Computed values

Cd2Bi (P6/mmm), lattice parameters set to In2Bi values by r2SCAN (remark: doubtful) => density of states within about 0.2 eV of the Fermi level 0.548 states/eV per atom
LiInPCl (R3m), external pressure of 2 GPa by PBE+D3(BJ) => change in volume -8.837 %
Mg6AuCu (P4/mmm) by WC (remark: doubtful: it includes the strain energy of another functional's geometry) => formation energy -0.16 eV per atom
CsTlCl3 (cesium thallium trichloride) (Fm-3m), biaxially strained by -3% in the (001) plane, cell otherwise fixed by PBEsol (remark: doubtful: the gap is so narrow that the bands may be inverted) => hole mass (harmonic mean over directions) 0.454 m_e
SrBaZr2O6 (P4/mmm) by LDA => theoretical band gap 3.15 eV
SrErFe4O7 (C2) by PBE+U => lattice constant a 8.726 Å, lattice constant b 9.144 Å, lattice constant c 6.234 Å, β of the conventional cell 133.8 °
FePd3 (Pm-3m), lattice parameters set to FeCo3 values by PET-OMat-S (machine-learned potential) (remark: without LO-TO splitting) => highest zone-center phonon frequency 379 cm⁻¹
In4Ga4SSe7 (P3m1), external pressure of 8 GPa by LDA => hole mass (harmonic mean over directions) 0.278 m_e
Cd2SnGeO6 (R3), -1% biaxial strain parallel to (0001) by HSE06@PBE => theoretical smallest direct gap 2.174 eV
CoNi6Cu (P4/mmm) by r2SCAN => net magnetic moment 0.72 μB per atom
cubic cesium cadmium trichloride, +3% biaxial strain parallel to (001) by PBEsol => density 3.967 g/cm³, mean distance to the nearest neighbour 2.837 Å, shortest distance from Cl to its first shell of neighbours 2.557 Å, longest distance from Cl to its first shell of neighbours 2.683 Å, strain normal to the (001) plane -1.821 % [experimental value: unstrained CsCdCl3 (P63/mmc): density = 3.96 g/cm³ (single crystal, measured density)]
PbMgS2 (P3m1) by MACE-MPA-0 (machine-learned potential) => lowest optical phonon at the zone centre (negative if imaginary) 38.64 cm⁻¹
GaInAsSb (R3m) by LDA => volume 27.6 Å³ per atom
Ti12Zn2TlSn (P-6m2) by MACE-MPA-0 (machine-learned potential) => formation energy -0.11 eV per atom
V2Se2Te, sheet by PBE => net magnetic moment 0.51 μB per atom
ReSSe, 2D form, lattice parameters set to WSSe values by PBE => mean distance to the nearest neighbour 2.443 Å, height between the outermost atoms 3.220 Å, mean distance from the Re site to its 6 nearest neighbours 2.476 Å